Relaxed structures from a DFT study of these cases:
- Ti on Al's site with added H near the interface of amorphous Al2O3 on amorphous InGaZnO4
- Ti on Al's site near the interface of amorphous Al2O3 on amorphous InGaZnO4

They can include metastable forms and reference structures, such as a clean host or a free molecule. Learned potentials proposed many of the starting structures, and made any amorphous part.

A periodic cell (Al51Ga20HIn20O158TiZn20, charge +1, net moment 1 μB), relaxed in r2SCAN:
271
Lattice="11 0 0 0 11 0 0 0 25.6374" pbc="T T T"
O 7.568 9.497 0.209
O 0.271 9.926 0.231
Ga 8.285 3.773 0.318
In 2.561 3.951 0.514
O 5.68 7.192 0.636
Zn 6.959 0.272 0.691
Zn 3.545 0.545 0.679
In 9.404 9.099 1.046
Ga 5.678 5.308 1.079
O 8.955 5.35 1.09
In 3.559 7.521 1.086
O 1.378 7.732 1.135
O 5.844 3.239 1.169
In 10.943 6.15 1.177
O 3.825 5.394 1.319
O 9.078 2.674 1.595
Zn 10.982 2.901 1.648
O 3.332 9.828 1.608
O 0.405 0.976 1.738
O 3.092 2.199 1.658
Zn 1.453 9.655 1.841
O 0.938 4.477 2.179
O 5.821 0.301 2.352
O 8.781 10.628 2.431
O 9.645 7.561 2.527
Ga 5.776 2.134 2.572
O 6.378 5.558 2.86
Zn 8.437 5.837 2.953
Ga 10.357 0.31 3.081
O 4.273 7.703 3.096
Ga 2.836 2.018 3.454
Zn 8.848 2.888 3.498
O 0.398 9.745 3.503
In 4.248 9.884 3.51
O 1.03 6.711 3.721
O 7.144 2.12 3.822
O 4.585 2.697 3.906
Zn 4.977 4.706 3.978
Ga 1.327 4.869 3.986
Ga 10.727 7.998 3.97
In 7.35 10.927 4.095
O 2.908 0.375 4.232
O 9.386 4.56 4.231
Zn 2.846 7.127 4.271
In 6.011 7.322 4.295
O 1.621 3.011 4.357
O 10.097 1.482 4.475
O 6.008 9.389 4.468
O 3.204 5.202 4.601
O 7.931 6.886 4.944
Zn 1.575 10.181 5.072
O 2.941 8.829 5.153
O 8.751 10.054 5.418
Ga 5.744 2.443 5.487
O 6.183 4.254 5.541
Zn 0.151 2.939 5.665
O 10.662 8.159 5.778
O 6.586 0.899 5.928
O 0.863 4.905 5.931
In 8.301 4.988 5.929
O 5.095 6.822 6.171
In 9.752 0.531 6.435
In 2.813 4.095 6.432
In 8.639 8.231 6.514
O 4.18 2.398 6.628
Zn 0.297 6.552 6.721
O 0.796 10.746 6.773
In 3.86 8.27 6.95
O 9.77 2.616 7.048
Zn 2.788 0.917 7.065
O 1.553 2.517 7.183
O 9.408 6.325 7.331
O 4.168 10.377 7.336
Zn 5.728 5.378 7.359
O 1.719 7.682 7.638
In 6.358 10.815 7.644
O 7.479 4.451 7.798
O 7.052 8.817 7.763
Ga 0.767 9.286 7.931
O 8.445 0.414 8.117
O 4.05 4.56 8.147
In 8.102 2.554 8.481
Ga 4.42 2.66 8.568
O 6.094 1.849 8.651
In 0.258 3.011 8.767
O 10.126 9.051 8.792
Zn 8.676 5.561 8.974
O 3.329 1.132 9.111
O 4.222 8.268 9.059
Ga 3.879 10.169 9.244
O 6.02 6.05 9.399
O 1.956 9.742 9.371
O 9.469 3.835 9.643
Zn 2.168 7.617 9.6
In 6.356 8.139 9.605
O 10.92 1.194 9.759
O 5.695 10.34 9.89
In 9.369 10.855 9.949
O 1.67 3.874 10.032
Zn 1.656 0.519 10.09
Ga 4.498 5.236 10.081
O 8.327 7.062 10.277
O 4.526 3.368 10.387
O 0.443 6.881 10.435
Ga 9.982 7.939 10.38
Zn 6.14 1.268 10.543
O 8.088 1.473 10.569
O 3.111 6.366 10.709
Ga 2.894 2.991 11.19
Zn 7.157 5.835 11.427
O 9.826 9.445 11.488
In 9.192 2.849 11.608
In 1.161 5.277 11.588
O 2.246 1.368 11.707
O 3.472 9.297 11.731
O 5.272 5.77 11.927
Ga 4.239 7.405 11.88
O 5.968 8.328 11.99
O 5.226 1.134 12.2
Zn 5.158 10.23 12.179
O 10.993 3.405 12.344
O 8.093 4.471 12.338
O 2.728 4.178 12.582
O 10.186 0.807 12.874
Ga 0.923 1.518 12.929
Ga 10.621 9.919 13.159
Ga 2.463 9.093 13.269
Zn 4.309 4.806 13.4
O 0.711 8.346 13.365
O 3.39 7.366 13.49
O 0.37 5.628 13.56
Ga 5.902 1.916 13.665
O 7.775 2.096 13.744
Ga 6.531 8.338 13.791
O 1.409 10.735 13.777
O 5.815 3.717 13.936
O 8.219 7.562 13.904
Al 7.678 3.96 13.981
H 8.785 8.358 13.965
Al 0.03 3.989 14.122
O 6.245 10.125 14.069
O 0.96 2.495 14.411
Al 0.616 7.028 14.54
O 9.554 9.892 14.692
O 9.373 3.789 14.824
In 9.255 1.067 14.875
O 7.297 5.434 14.99
O 3.145 9.283 15.065
O 4.073 5.668 15.327
Al 3.63 7.508 15.318
O 5.681 7.572 15.306
O 5.291 1.41 15.38
Al 1.938 10.476 15.544
O 1.944 6.772 15.629
O 10.251 7.304 15.658
Al 6.157 10.89 15.661
Ti 8.538 6.572 15.85
O 3.046 3.401 15.855
Al 5.731 5.662 15.866
O 0.626 4.285 16.036
Al 1.406 2.52 16.122
Al 2.418 5.061 16.061
O 7.785 0.293 16.249
O 2.248 0.986 16.298
Al 9.897 9.033 16.261
Al 4.57 2.735 16.412
O 0.564 9.687 16.359
O 10.51 1.879 16.502
O 8.194 8.322 16.471
Al 9.793 3.58 16.654
O 5.698 4.096 16.808
O 5.513 9.739 16.812
Al 6.477 8.226 16.97
O 8.907 5.168 17.094
O 8.049 2.808 17.219
O 6.705 6.389 17.307
O 3.914 7.666 17.293
Al 7.268 4.325 17.599
Al 7.851 1.157 17.793
O 2.477 5.237 17.831
O 2.771 10.199 17.766
O 4.277 1.933 17.941
Al 4.192 9.303 17.887
O 1.519 2.595 18.053
Al 1.061 9.62 18.071
Al 2.634 1.056 18.162
Al 2.713 6.879 18.363
O 10.148 9.119 18.401
O 10.283 3.538 18.481
O 1.354 7.967 18.55
Al 10.852 1.805 18.637
O 6.451 0.524 18.656
Al 1.141 4.319 18.653
O 6.701 8.469 18.731
O 0.846 0.224 18.815
O 9.292 0.825 18.75
O 0.099 5.757 18.867
Al 9.451 5.057 19.245
Al 7.211 6.773 19.166
Al 10.691 7.446 19.247
O 7.489 4.766 19.298
O 8.945 6.855 19.321
Al 5.097 1.516 19.492
Al 9.468 10.298 19.617
O 4.545 9.338 19.66
Al 6.361 9.963 19.818
O 3.313 0.908 19.917
O 3.445 6.739 19.96
O 1.858 4.256 20.345
O 5.931 6.371 20.333
O 0.421 1.937 20.433
O 5.995 2.809 20.445
O 7.992 10.15 20.491
Al 0.965 0.216 20.704
Al 6.126 4.618 20.811
Al 4.841 7.757 20.769
O 2.049 9.764 20.826
O 5.556 0.355 20.888
O 9.768 4.716 20.953
O 0.104 7.49 20.974
O 10.446 10.351 21.041
Al 3.738 10.472 20.966
Al 2.933 5.478 21.08
Al 1.275 3.007 21.484
O 6.207 8.767 21.459
O 4.36 4.564 21.633
Al 6.595 1.663 21.832
Al 0.046 5.803 21.827
Al 1.652 8.192 21.772
O 3.601 8.273 22.009
Al 7.589 9.619 22.139
O 1.811 6.301 22.163
O 8.258 2.353 22.254
O 7.179 4.869 22.297
Al 8.863 4.211 22.407
O 0.987 0.484 22.51
O 2.671 2.468 22.501
O 0.431 3.999 22.643
O 3.852 10.944 22.765
Al 4.124 3.372 22.93
Al 10.598 10.251 22.856
O 6.973 0.104 22.997
O 9.061 9.089 22.982
O 5.597 2.408 23.124
O 9.763 5.962 23.081
Al 2.451 0.865 23.307
O 0.76 8.874 23.265
O 5.012 6.451 23.547
Al 4.132 7.92 23.639
Al 6.565 5.775 23.709
Al 9.263 7.478 23.772
Al 5.338 10.84 23.751
Al 8.71 1.745 23.879
O 9.998 0.545 24.172
O 9.31 3.562 24.203
O 7.562 7.185 24.188
O 5.348 9.132 24.247
Al 0.098 3.949 24.342
O 4.046 3.483 24.692
O 2.816 8.055 24.766
O 2.138 0.543 24.965
Al 5.706 2.655 25.024
Al 1.034 8.406 25.012
O 6.68 4.62 25.087
O 5.192 0.823 25.233
O 7.497 1.966 25.174
O 0.988 5.167 25.218
O 10.262 7.676 25.224
Al 6.547 8.241 25.207
O 0.581 2.587 25.345
Al 0.436 0.755 25.508

A periodic cell (Al51Ga20HIn20O158TiZn20, charge +2), relaxed in r2SCAN:
271
Lattice="11 0 0 0 11 0 0 0 25.6374" pbc="T T T"
O 7.562 9.491 0.236
Ga 8.287 3.762 0.327
O 0.269 9.928 0.255
In 2.567 3.955 0.518
Zn 6.95 0.268 0.699
Zn 3.545 0.548 0.693
O 5.681 7.192 0.651
Ga 5.684 5.309 1.079
O 8.956 5.34 1.103
In 3.562 7.519 1.095
In 9.401 9.099 1.058
O 5.854 3.245 1.179
In 10.94 6.152 1.183
O 1.383 7.731 1.155
O 3.832 5.389 1.348
O 9.082 2.67 1.615
O 3.325 9.84 1.635
O 3.096 2.206 1.672
Zn 10.986 2.909 1.658
O 0.413 0.984 1.758
Zn 1.449 9.653 1.857
O 0.925 4.489 2.204
O 5.819 0.304 2.374
O 9.636 7.561 2.547
O 8.775 10.627 2.452
Ga 5.768 2.138 2.575
O 6.381 5.575 2.868
Zn 8.436 5.833 2.955
Ga 10.35 0.32 3.084
O 4.272 7.716 3.105
Ga 2.835 2.033 3.465
Zn 8.84 2.901 3.507
O 0.383 9.749 3.517
In 4.242 9.899 3.526
O 7.135 2.134 3.832
O 1.024 6.725 3.755
O 4.584 2.713 3.908
Zn 4.959 4.722 3.958
Ga 1.318 4.885 4.001
Ga 10.715 8.004 3.99
In 7.346 10.937 4.106
O 2.912 0.399 4.266
O 9.368 4.568 4.259
Zn 2.846 7.138 4.28
In 6.015 7.34 4.278
O 1.623 3.025 4.374
O 10.089 1.484 4.487
O 5.998 9.407 4.495
O 3.192 5.211 4.606
O 7.918 6.908 4.972
Zn 1.565 10.202 5.064
O 2.926 8.848 5.152
O 8.736 10.055 5.436
Ga 5.762 2.464 5.477
O 6.171 4.285 5.529
Zn 0.147 2.938 5.665
O 10.638 8.153 5.8
In 8.282 5.013 5.947
O 6.628 0.935 5.951
O 0.849 4.907 5.955
O 5.066 6.85 6.131
In 9.742 0.532 6.438
In 2.809 4.089 6.422
In 8.625 8.24 6.542
O 4.196 2.398 6.607
Zn 0.264 6.548 6.743
O 0.773 10.749 6.759
In 3.862 8.297 6.937
Zn 2.812 0.94 7.035
O 9.782 2.603 7.057
O 1.555 2.51 7.176
Zn 5.685 5.394 7.317
O 4.169 10.405 7.311
O 9.365 6.337 7.381
O 1.716 7.69 7.63
In 6.362 10.836 7.65
O 7.457 4.415 7.783
O 7.052 8.842 7.792
Ga 0.777 9.295 7.915
O 8.458 0.408 8.133
O 4.035 4.551 8.116
In 8.116 2.549 8.481
Ga 4.44 2.693 8.545
O 6.107 1.865 8.644
In 0.263 3.022 8.758
O 10.132 9.063 8.771
Zn 8.529 5.563 9.013
O 4.198 8.315 9.046
O 3.347 1.168 9.106
O 5.999 6.118 9.231
Ga 3.873 10.213 9.215
O 1.953 9.78 9.343
O 9.468 3.846 9.628
Zn 2.215 7.616 9.58
In 6.325 8.153 9.618
O 10.929 1.198 9.739
O 5.688 10.379 9.857
O 1.692 3.857 10.017
In 9.384 10.868 9.961
Zn 1.67 0.55 10.084
Ga 4.632 5.267 10.122
O 8.328 7.082 10.31
Ga 10.009 7.922 10.311
O 4.583 3.398 10.371
O 0.484 6.89 10.412
Zn 6.145 1.306 10.537
O 8.099 1.479 10.573
O 3.177 6.365 10.695
Ga 2.949 2.995 11.168
O 9.785 9.405 11.461
In 9.221 2.865 11.588
In 1.208 5.266 11.559
O 2.283 1.379 11.701
O 3.424 9.331 11.726
Zn 7.367 6.119 11.846
O 5.39 5.854 11.906
Ga 4.238 7.446 11.866
O 5.913 8.435 11.929
O 5.234 1.186 12.196
Zn 5.087 10.296 12.152
O 0.023 3.404 12.33
O 8.155 4.475 12.37
O 2.801 4.198 12.547
O 10.217 0.821 12.793
Ga 0.953 1.526 12.921
H 8.663 8.062 12.972
Ga 10.637 9.94 13.094
O 0.707 8.35 13.327
Ga 2.454 9.114 13.281
Zn 4.371 4.851 13.367
O 8.057 7.447 13.415
O 0.414 5.61 13.511
O 3.406 7.377 13.478
Ga 5.919 1.935 13.677
O 7.798 2.098 13.758
Ga 6.503 8.413 13.767
O 1.393 10.735 13.8
O 5.858 3.745 13.932
Al 7.716 3.949 13.991
Al 0.042 3.993 14.115
O 6.215 10.177 14.064
O 0.974 2.505 14.4
Al 0.64 7.01 14.48
O 9.502 9.93 14.55
O 9.385 3.841 14.848
In 9.266 1.05 14.855
O 7.329 5.466 14.981
O 3.113 9.264 15.075
O 4.093 5.667 15.318
Al 3.631 7.498 15.313
O 5.703 7.586 15.274
O 5.305 1.434 15.388
O 10.207 7.255 15.509
O 1.941 6.755 15.6
Al 1.908 10.44 15.604
Al 6.151 10.905 15.678
O 3.048 3.396 15.857
Al 5.747 5.668 15.871
Ti 8.565 6.45 15.937
O 0.627 4.279 16.037
Al 9.845 8.991 15.996
Al 1.406 2.513 16.12
Al 2.42 5.053 16.059
O 7.798 0.259 16.246
O 2.231 0.976 16.299
Al 4.561 2.732 16.43
O 8.199 8.29 16.356
O 0.461 9.66 16.358
O 10.505 1.86 16.461
Al 9.808 3.539 16.668
O 5.706 4.097 16.812
O 5.499 9.733 16.805
Al 6.504 8.24 16.948
O 8.053 2.771 17.216
O 8.91 5.123 17.158
O 6.744 6.397 17.292
O 3.924 7.64 17.279
Al 7.251 4.25 17.655
O 2.709 10.145 17.707
Al 7.872 1.115 17.799
O 2.481 5.226 17.828
O 4.265 1.91 17.944
Al 4.163 9.289 17.867
O 1.509 2.582 18.056
Al 0.97 9.578 18.092
Al 2.609 1.021 18.165
Al 2.723 6.864 18.369
O 10.277 3.507 18.494
O 1.357 7.929 18.543
O 10.189 9.091 18.583
O 6.454 0.512 18.653
Al 10.863 1.789 18.689
Al 1.157 4.306 18.669
O 6.745 8.477 18.709
O 0.859 0.215 18.83
O 9.306 0.806 18.769
O 0.099 5.728 18.899
Al 7.219 6.779 19.17
O 7.483 4.732 19.325
Al 9.459 5.026 19.287
O 8.947 6.815 19.335
Al 10.697 7.43 19.292
Al 5.088 1.491 19.497
O 4.544 9.317 19.638
Al 9.469 10.293 19.68
Al 6.364 9.951 19.816
O 3.311 0.863 19.908
O 3.449 6.726 19.968
O 5.933 6.362 20.319
O 1.877 4.242 20.358
O 0.439 1.928 20.46
O 5.982 2.791 20.452
O 7.978 10.165 20.52
Al 0.972 0.203 20.735
Al 6.124 4.607 20.817
Al 4.84 7.745 20.767
O 2.039 9.743 20.844
O 5.549 0.334 20.891
O 9.776 4.688 20.989
O 0.105 7.46 21.017
Al 3.737 10.437 20.979
Al 2.942 5.471 21.095
O 10.434 10.386 21.102
Al 1.296 3 21.505
O 6.21 8.749 21.452
O 4.372 4.563 21.648
Al 6.59 1.645 21.838
Al 1.648 8.178 21.796
Al 0.061 5.78 21.866
O 3.612 8.279 22.012
O 1.833 6.294 22.189
Al 7.581 9.608 22.156
O 8.251 2.344 22.27
O 7.175 4.866 22.306
Al 8.85 4.195 22.428
O 1.001 0.48 22.541
O 2.693 2.457 22.512
O 0.467 4 22.667
O 3.857 10.931 22.779
Al 4.135 3.37 22.942
Al 10.6 10.254 22.893
O 6.969 0.097 23.013
O 9.055 9.084 23.006
O 5.601 2.398 23.138
O 9.773 5.945 23.117
Al 2.466 0.86 23.328
O 0.759 8.868 23.291
O 5.012 6.45 23.567
Al 4.135 7.922 23.647
Al 6.565 5.775 23.717
Al 9.268 7.471 23.787
Al 5.338 10.838 23.767
Al 8.707 1.733 23.891
O 10.001 0.543 24.201
O 9.315 3.548 24.216
O 7.566 7.178 24.204
O 5.354 9.129 24.258
Al 0.101 3.951 24.357
O 4.055 3.486 24.706
O 2.822 8.059 24.783
O 2.143 0.543 24.986
Al 5.712 2.654 25.033
Al 1.038 8.407 25.031
O 6.686 4.618 25.096
O 7.5 1.963 25.193
O 0.993 5.168 25.238
O 10.262 7.675 25.247
Al 6.549 8.236 25.217
O 5.194 0.821 25.253
O 0.589 2.592 25.366
Al 0.441 0.759 25.524

A periodic cell (Al51Ga20HIn20O158TiZn20, charge +2), relaxed in r2SCAN:
271
Lattice="11 0 0 0 11 0 0 0 25.6374" pbc="T T T"
O 7.567 9.483 0.236
O 0.274 9.918 0.249
Ga 8.291 3.756 0.325
In 2.57 3.95 0.516
O 5.681 7.18 0.644
Zn 6.96 0.26 0.709
Zn 3.551 0.542 0.701
Ga 5.687 5.301 1.081
O 8.959 5.337 1.094
In 3.567 7.513 1.101
In 9.406 9.093 1.06
O 5.857 3.24 1.181
In 10.943 6.144 1.182
O 1.387 7.722 1.155
O 3.835 5.382 1.349
O 9.089 2.667 1.612
O 3.33 9.83 1.634
O 3.098 2.204 1.669
Zn 10.992 2.901 1.656
O 0.414 0.976 1.753
Zn 1.453 9.648 1.855
O 0.93 4.485 2.196
O 5.819 0.301 2.375
O 8.773 10.627 2.446
O 9.637 7.555 2.546
Ga 5.772 2.135 2.579
O 6.389 5.576 2.866
Zn 8.437 5.833 2.945
Ga 10.348 0.317 3.079
O 4.282 7.712 3.108
Ga 2.839 2.033 3.463
Zn 8.843 2.903 3.504
O 0.382 9.747 3.508
In 4.245 9.896 3.528
O 1.031 6.726 3.748
O 7.142 2.131 3.831
O 4.587 2.713 3.907
Zn 4.967 4.724 3.956
Ga 1.327 4.885 3.992
Ga 10.717 8.001 3.988
In 7.348 10.937 4.111
O 9.368 4.574 4.248
O 2.911 0.397 4.255
Zn 2.854 7.138 4.285
In 6.023 7.345 4.289
O 1.624 3.025 4.368
O 10.094 1.49 4.477
O 5.999 9.41 4.499
O 3.199 5.21 4.597
O 7.925 6.924 4.985
Zn 1.566 10.2 5.055
O 2.929 8.849 5.15
O 8.747 10.061 5.435
Ga 5.756 2.467 5.481
O 6.172 4.286 5.529
Zn 0.148 2.951 5.661
O 10.656 8.167 5.797
O 6.621 0.937 5.948
O 0.858 4.914 5.943
In 8.285 5.022 5.938
O 5.057 6.85 6.131
In 9.748 0.547 6.428
In 2.815 4.096 6.416
O 4.189 2.4 6.608
In 8.647 8.255 6.566
Zn 0.281 6.555 6.731
O 0.784 10.765 6.75
In 3.863 8.303 6.942
Zn 2.796 0.946 7.037
O 9.78 2.619 7.047
O 1.553 2.526 7.175
Zn 5.687 5.403 7.322
O 4.16 10.413 7.307
O 9.39 6.332 7.357
O 1.726 7.694 7.626
In 6.351 10.847 7.652
O 7.461 4.435 7.78
O 7.044 8.855 7.789
Ga 0.775 9.296 7.893
O 8.453 0.428 8.114
O 4.03 4.556 8.115
In 8.112 2.567 8.475
Ga 4.432 2.699 8.549
O 6.103 1.882 8.644
O 10.114 9.052 8.71
In 0.269 3.043 8.755
Zn 8.563 5.571 8.989
O 3.335 1.175 9.104
O 4.192 8.331 9.054
O 5.976 6.133 9.227
Ga 3.865 10.227 9.21
O 1.94 9.786 9.334
O 9.474 3.857 9.625
Zn 2.2 7.632 9.584
In 6.321 8.167 9.62
O 10.932 1.225 9.733
O 5.678 10.405 9.852
In 9.392 10.888 9.918
O 1.69 3.868 10.032
Zn 1.661 0.55 10.09
Ga 4.613 5.277 10.114
O 8.327 7.096 10.239
Ga 10 7.938 10.294
O 4.569 3.408 10.374
O 0.471 6.894 10.412
Zn 6.147 1.31 10.54
O 8.101 1.494 10.561
O 3.163 6.378 10.699
Ga 2.941 2.999 11.182
O 9.896 9.467 11.375
In 9.233 2.867 11.582
In 1.207 5.278 11.568
O 2.28 1.377 11.707
O 3.402 9.346 11.743
Zn 7.376 6.116 11.778
O 5.393 5.861 11.89
Ga 4.233 7.461 11.861
O 5.879 8.459 11.908
O 5.236 1.23 12.209
Zn 5.054 10.329 12.183
O 0.03 3.393 12.344
O 8.201 4.506 12.378
O 2.808 4.207 12.561
O 10.205 0.825 12.812
Ga 0.951 1.502 12.933
O 8.038 7.558 13.104
Ga 10.599 9.916 13.068
O 0.685 8.331 13.347
Ga 2.43 9.097 13.284
Zn 4.38 4.889 13.355
O 0.404 5.595 13.528
O 3.394 7.354 13.475
Ga 5.927 2.005 13.677
O 7.8 2.127 13.743
H 8.795 7.38 13.67
Ga 6.547 8.429 13.721
O 1.373 10.716 13.804
O 5.906 3.829 13.985
Al 7.773 3.98 13.999
O 6.196 10.179 14.043
Al 0.059 3.969 14.126
O 1.007 2.494 14.406
Al 0.641 6.991 14.496
O 9.485 9.923 14.536
In 9.257 1.049 14.839
O 9.409 3.784 14.877
O 7.458 5.544 15.001
O 3.101 9.243 15.074
O 5.735 7.584 15.245
O 4.12 5.667 15.336
Al 3.644 7.488 15.308
O 5.319 1.455 15.373
O 10.149 7.236 15.466
O 1.945 6.734 15.611
Al 1.896 10.422 15.599
Al 6.139 10.906 15.651
Al 5.8 5.654 15.831
O 3.068 3.385 15.865
Al 9.833 8.995 15.974
Al 1.429 2.489 16.125
O 0.641 4.252 16.061
Al 2.441 5.038 16.069
Ti 8.58 6.424 16.142
O 7.791 0.232 16.226
O 2.252 0.95 16.298
Al 4.578 2.726 16.438
O 8.205 8.31 16.385
O 0.454 9.632 16.362
O 10.526 1.81 16.465
Al 9.825 3.472 16.689
O 5.744 4.089 16.801
O 5.489 9.739 16.789
Al 6.497 8.251 16.931
O 8.062 2.695 17.24
O 8.903 5.016 17.246
O 6.769 6.407 17.288
O 3.946 7.629 17.28
Al 7.246 4.142 17.711
O 2.712 10.12 17.714
Al 7.881 1.039 17.801
O 2.501 5.204 17.838
O 4.288 1.895 17.946
Al 4.173 9.278 17.874
O 1.53 2.552 18.059
Al 0.977 9.549 18.099
Al 2.624 0.994 18.167
Al 2.748 6.845 18.368
O 10.297 3.455 18.514
O 1.37 7.896 18.535
O 10.209 9.06 18.608
O 6.459 0.47 18.663
Al 10.879 1.745 18.697
Al 1.169 4.277 18.665
O 6.729 8.467 18.705
O 0.872 0.185 18.838
O 9.319 0.754 18.769
O 0.099 5.696 18.878
Al 7.206 6.77 19.165
Al 9.462 4.99 19.273
O 8.945 6.788 19.266
Al 10.711 7.397 19.284
O 7.463 4.701 19.35
Al 5.096 1.462 19.505
O 4.545 9.298 19.648
Al 9.478 10.254 19.697
Al 6.365 9.926 19.83
O 3.326 0.836 19.907
O 3.455 6.709 19.974
O 5.936 6.35 20.325
O 1.877 4.224 20.358
O 0.45 1.899 20.467
O 5.984 2.768 20.454
O 7.984 10.129 20.529
Al 0.975 0.177 20.746
Al 6.125 4.59 20.824
Al 4.841 7.727 20.779
O 2.039 9.72 20.845
O 5.559 0.312 20.902
O 9.767 4.686 20.983
O 0.103 7.431 21.01
Al 3.739 10.411 20.988
Al 2.943 5.452 21.096
O 10.437 10.367 21.118
Al 1.299 2.981 21.507
O 6.212 8.73 21.461
O 4.374 4.543 21.646
Al 6.594 1.628 21.843
Al 1.648 8.158 21.799
Al 0.061 5.761 21.867
O 3.612 8.27 22.017
O 1.834 6.276 22.188
Al 7.583 9.59 22.169
O 8.255 2.33 22.269
O 7.175 4.851 22.31
Al 8.85 4.181 22.428
O 2.694 2.442 22.515
O 1.01 0.455 22.551
O 0.46 3.984 22.66
O 3.861 10.917 22.784
Al 4.139 3.353 22.944
Al 10.603 10.237 22.906
O 6.977 0.084 23.021
O 9.059 9.067 23.017
O 5.604 2.382 23.14
O 9.776 5.929 23.119
Al 2.472 0.846 23.335
O 0.759 8.844 23.291
O 5.013 6.439 23.552
Al 6.565 5.764 23.718
Al 4.14 7.913 23.651
Al 9.272 7.454 23.794
Al 5.343 10.829 23.774
Al 8.709 1.721 23.893
O 10.003 0.532 24.204
O 9.316 3.536 24.214
O 7.567 7.166 24.205
O 5.36 9.119 24.259
Al 0.101 3.941 24.355
O 4.059 3.476 24.705
O 2.827 8.048 24.785
O 2.15 0.534 24.993
Al 5.716 2.645 25.037
Al 1.043 8.392 25.034
O 6.687 4.607 25.095
O 7.503 1.953 25.195
O 0.995 5.16 25.231
Al 6.555 8.227 25.219
O 5.199 0.812 25.257
O 10.265 7.663 25.251
O 0.593 2.583 25.361
Al 0.445 0.751 25.524
